First-principles data

Calculations on a defect pair of an oxygen-site vacancy and nitrogen substituting for oxygen in bixbyite indium oxide (q = +1, point group C1) with PBEsol at r²SCAN's lattice yield an average distance between the defect N atom and 3 neighboring In atoms of 2.126 Å.